## unsupported 6-cation-layer ZrO2 (001) slab cleaved from the centrosymmetric orthorhombic Pbcn phase, indexed on a 5.0 × 5.6 × 5.2 Å cell, bare
LDA on r2SCAN+rVV10 geometries results
remark: not checked against measurements
bulk energy of the parent phase with respect to monoclinic P21/c bulk: 198.1 meV per cation

## freestanding (101)-oriented HfO2 thin film 8 cation layers thick, cut from the ferroelectric orthorhombic Pca2_1 phase, polar axis c, with 1 HCl taken up on each face per 36 Å² cell
r2SCAN on r2SCAN+rVV10 geometries results
remark: not checked against measurements
bulk energy of the parent phase with respect to monoclinic P21/c bulk: 61.7 meV per cation